| crystal | symmetry | method | remark | result |
|---|---|---|---|---|
| intermetallic AuCu2Zn | I-4m2 | optB86b-vdW | - | density of states within about 0.2 eV of the Fermi level 0.293 states/eV per atom; mean Fermi velocity 11.29 10⁵ m/s |
| cadmium diphosphide | P-3m1 | DFT (LDA) | - | density of states within about 0.2 eV of the Fermi level 0.159 states/eV per atom; mean Fermi velocity 6.289 10⁵ m/s |
| MgAu2Ga | P4/mmm | hybrid DFT (HSE06) | without LO-TO splitting | highest zone-center phonon frequency 229 cm-1 |
| Pd2PtIn3 | P-3m1 | DFT (LDA) | - | volume 16.7 Å³/atom |